Calculated properties

compound, symmetry, system, functional, theoretical band gap E_g [eV]
Nb3Zr2N5, "R-3m, no. 166", -, optB88-vdW, 0.0
BiSbS3, -, two-dimensional structure, SCAN, 1.0
YLaTe6, "Amm2, no. 38", biaxially strained by -0.5% in the (001) plane, PBE+D3(BJ), 0.0
Ga2AlInN3P, "Pm, no. 6", biaxially strained by -3% in the (001) plane, DFT-LDA, 0.0